| compound | symmetry | functional | DOS near EF (about ±0.4 eV) [states/eV per atom] |
|---|---|---|---|
| BaAuAl6 | P4/mmm | MS1 | 0.253 |
| Cu3AgO4 | Pmmm | r²SCAN | 0.522 |